Task: estimate the r²SCAN result for Ca3Ni6Si2 (space group Im-3m).
Answer: nearest neighbours (Ni–Si) 2.37 Å and nearest neighbours (Ca–Ni) 2.84 Å

Task: estimate the r²SCAN+rVV10 result for Ba₆P₃Cl₂ (space group C2/m, #12).
Answer: nearest neighbours (Ba–P) 3.15 Å and nearest neighbours (Ba–Cl) 3.36 Å

Q: What does r²SCAN give for SrFeN₂ (space group P2₁/c, #14)?
A: The nearest neighbours (Fe–N) is 1.78 Å and the nearest neighbours (Sr–N) is 2.55 Å.

Task: estimate the r²SCAN+U result for K₂CuNiF₆ (space group P4/mbm, #127).
Answer: nearest neighbours (Cu–F) 1.87 Å, nearest neighbours (Ni–F) 1.99 Å and nearest neighbours (K–F) 2.84 Å

Task: estimate the r²SCAN+U result for Mn₃In₂O₈ (space group P-1, #2).
Answer: nearest neighbours (Mn–O) 1.87 Å and nearest neighbours (In–O) 2.09 Å

Task: estimate the r²SCAN+rVV10 result for Cs6Cl5 (space group C2/m).
Answer: nearest neighbours (Cs–Cl) 3.45 Å

Q: What does r²SCAN give for SrPtIO₆ (space group P312, #149)?
A: The nearest neighbours (Pt–O) is 2.01 Å, the nearest neighbours (I–O) is 2.03 Å and the nearest neighbours (Sr–O) is 2.53 Å.

Task: estimate the r²SCAN result for Y₃Al₂Ge₂ (space group Immm, #71).
Answer: nearest neighbours (Al–Al) 2.49 Å, nearest neighbours (Al–Ge) 2.52 Å, nearest neighbours (Y–Ge) 3.00 Å and nearest neighbours (Y–Al) 3.07 Å

Task: estimate the r²SCAN+rVV10 result for FeMo₂O₈(O₂) (space group P-1, #2).
Answer: nearest neighbours (O–O) 1.20 Å, nearest neighbours (Mo–O) 1.68 Å and nearest neighbours (Fe–O) 1.86 Å

Task: estimate the r²SCAN+rVV10 result for Y4RhBr5 (space group C2/m).
Answer: nearest neighbours (Y–Rh) 2.66 Å and nearest neighbours (Y–Br) 2.90 Å

Task: estimate the r²SCAN result for BaSr₅ (space group C2/m, #12).
Answer: nearest neighbours (Sr–Sr) 4.17 Å and nearest neighbours (Ba–Sr) 4.21 Å

Task: estimate the r²SCAN result for Ba₃Sr₂Pt (space group Immm, #71).
Answer: nearest neighbours (Ba–Pt) 3.12 Å and nearest neighbours (Sr–Sr) 4.39 Å

Task: estimate the r²SCAN+rVV10 result for VOIBr₂ (space group P-1, #2).
Answer: nearest neighbours (V–O) 1.60 Å, nearest neighbours (V–Br) 2.33 Å and nearest neighbours (V–I) 2.79 Å

Task: estimate the r²SCAN result for Rb₂KF₆ (space group Amm2, #38).
Answer: nearest neighbours (F–F) 1.96 Å, nearest neighbours (K–F) 2.72 Å and nearest neighbours (Rb–F) 2.82 Å

Q: What does r²SCAN give for La₄Ag₂C (space group C2/m, #12)?
A: The nearest neighbours (La–C) is 2.56 Å and the nearest neighbours (Ag–Ag) is 2.92 Å.

Task: estimate the r²SCAN result for Ba₃Sr₂Au (space group Immm, #71).
Answer: nearest neighbours (Ba–Au) 3.24 Å and nearest neighbours (Ba–Sr) 4.38 Å

Task: estimate the r²SCAN result for Sr₅TaN₄F₂ (space group Amm2, #38).
Answer: nearest neighbours (Ta–N) 1.96 Å, nearest neighbours (Sr–N) 2.44 Å and nearest neighbours (Sr–F) 2.53 Å

Task: estimate the r²SCAN result for Fe3Ga2 (space group C2/m).
Answer: nearest neighbours (Fe–Fe) 2.46 Å and nearest neighbours (Fe–Ga) 2.52 Å

Q: What does r²SCAN+rVV10 give for La₃AlO (space group Cmcm, #63)?
A: The nearest neighbours (La–O) is 2.58 Å and the nearest neighbours (La–Al) is 3.22 Å.

Task: estimate the r²SCAN result for Sc6FeIr5 (space group Immm).
Answer: nearest neighbours (Sc–Ir) 2.77 Å and nearest neighbours (Sc–Fe) 2.78 Å

Q: What does r²SCAN+rVV10 give for Ba₆PdAs₂ (space group C2/m, #12)?
A: The nearest neighbours (Ba–Pd) is 3.18 Å and the nearest neighbours (Ba–As) is 3.19 Å.

Q: What does r²SCAN+rVV10 give for Na₂MgPaTe₄ (space group P2/m, #10)?
A: The nearest neighbours (Mg–Te) is 3.01 Å, the nearest neighbours (Pa–Te) is 3.06 Å and the nearest neighbours (Na–Te) is 3.18 Å.

Q: What does r²SCAN give for K₃CeCd₂O₆ (space group C2/m, #12)?
A: The nearest neighbours (Ce–O) is 2.24 Å, the nearest neighbours (Cd–O) is 2.27 Å and the nearest neighbours (K–O) is 2.72 Å.

Task: estimate the r²SCAN+rVV10 result for (O₂)RhF₅ (space group C2/m, #12).
Answer: nearest neighbours (O–O) 1.17 Å and nearest neighbours (Rh–F) 1.86 Å

Q: What does r²SCAN+rVV10 give for Cs5N2I4 (space group P2/m)?
A: The nearest neighbours (N–N) is 1.16 Å, the nearest neighbours (Cs–N) is 2.99 Å and the nearest neighbours (Cs–I) is 3.86 Å.

Task: estimate the r²SCAN result for Y₂Cr₂C₃ (space group C2/m, #12).
Answer: nearest neighbours (Cr–C) 1.97 Å and nearest neighbours (Y–C) 2.42 Å

Task: estimate the r²SCAN result for Sr2Cu2CoO2Se2 (space group I4/mmm).
Answer: nearest neighbours (Co–O) 2.02 Å, nearest neighbours (Cu–Se) 2.51 Å and nearest neighbours (Sr–O) 2.59 Å

Task: estimate the r²SCAN result for Ca₂SnN (space group P2₁/m, #11).
Answer: nearest neighbours (Ca–N) 2.39 Å and nearest neighbours (Sn–Sn) 3.04 Å

Q: What does r²SCAN give for UNiSi (space group Pnma, #62)?
A: The nearest neighbours (Ni–Si) is 2.39 Å and the nearest neighbours (U–Ni) is 2.82 Å.

Task: estimate the r²SCAN result for CaCo2In5 (space group Immm).
Answer: nearest neighbours (Ca–Co) 3.49 Å

Q: What does r²SCAN+U give for Mn2FeO4 (space group C2/c)?
A: The nearest neighbours (Mn–O) is 1.94 Å and the nearest neighbours (Fe–O) is 2.00 Å.

Q: What does r²SCAN+rVV10 give for K₅OBr₂ (space group P2₁/m, #11)?
A: The nearest neighbours (K–O) is 2.53 Å and the nearest neighbours (K–Br) is 3.21 Å.